{"formula": "tetragonal CaY2Cu3", "sg": "P4/mmm", "xc": "r2SCAN meta-GGA", "elastic stiffness C11 [GPa]": 102, "elastic stiffness C12 [GPa]": 38.9, "elastic stiffness C13 [GPa]": 38.4, "elastic stiffness C33 [GPa]": 103, "elastic stiffness C44 [GPa]": 28.0, "elastic stiffness C66 [GPa]": 36.6}
{"formula": "triclinic CaTi4O8", "sg": "P-1", "xc": "r²SCAN+U", "elastic stiffness C24 [GPa]": 4.8, "elastic stiffness C25 [GPa]": -3.3, "elastic stiffness C26 [GPa]": 24.3, "elastic stiffness C34 [GPa]": 2.2, "elastic stiffness C35 [GPa]": -3.5, "elastic stiffness C36 [GPa]": 3.3}
{"formula": "SrBi2S4", "sg": "Pnma", "xc": "r²SCAN+rVV10", "elastic stiffness C11 [GPa]": 47.8, "elastic stiffness C12 [GPa]": 29.6, "elastic stiffness C13 [GPa]": 29.3, "elastic stiffness C22 [GPa]": 109, "elastic stiffness C23 [GPa]": 47.4, "elastic stiffness C33 [GPa]": 108}
{"formula": "Ni4B3", "sg": "Pnma", "xc": "r2SCAN meta-GGA", "elastic stiffness C11 [GPa]": 421, "elastic stiffness C12 [GPa]": 222, "elastic stiffness C13 [GPa]": 186, "elastic stiffness C22 [GPa]": 393, "elastic stiffness C23 [GPa]": 223, "elastic stiffness C33 [GPa]": 419}
{"formula": "triclinic C13H16Ru", "sg": "P-1", "xc": "r²SCAN+rVV10", "elastic stiffness C24 [GPa]": -0.4, "elastic stiffness C25 [GPa]": 0.5, "elastic stiffness C26 [GPa]": -2.4, "elastic stiffness C34 [GPa]": -1.5, "elastic stiffness C35 [GPa]": -2.0, "elastic stiffness C36 [GPa]": 0.3}
{"formula": "Ti2NbSe6", "sg": "C2/m", "xc": "r²SCAN+rVV10", "elastic stiffness C11 [GPa]": 42.8, "elastic stiffness C12 [GPa]": 18.7, "elastic stiffness C13 [GPa]": 40.0, "elastic stiffness C22 [GPa]": 124, "elastic stiffness C23 [GPa]": 19.7, "elastic stiffness C33 [GPa]": 62.2}
{"formula": "Cr4Fe", "sg": "C2/m", "xc": "r2SCAN meta-GGA", "elastic stiffness C44 [GPa]": 122, "elastic stiffness C55 [GPa]": 122, "elastic stiffness C66 [GPa]": 116, "elastic stiffness C15 [GPa]": 3.5, "elastic stiffness C25 [GPa]": -3.8, "elastic stiffness C35 [GPa]": 5.2}
{"formula": "monoclinic Ba2GaBiO", "sg": "P2_1/m", "xc": "r²SCAN+rVV10", "elastic stiffness C44 [GPa]": 32.5, "elastic stiffness C55 [GPa]": 13.5, "elastic stiffness C66 [GPa]": 22.2, "elastic stiffness C15 [GPa]": 3.6, "elastic stiffness C25 [GPa]": 0.2, "elastic stiffness C35 [GPa]": 5.1}